| formula | space group | case | theory | length of the shortest H–Sc bond at the defect center in a supercell of 80 lattice sites with single-k-point sampling [Å] | length of the shortest F–Sc bond at the defect center in a supercell of 80 lattice sites with single-k-point sampling [Å] |
|---|---|---|---|---|---|
| cubic scandium oxide | Ia-3 | F atom occupying an O lattice site paired with H in an interstitial position (F_O–H_i), C1 geometry, q = -1 | PBEsol at r²SCAN's lattice | 1.970 | 2.181 |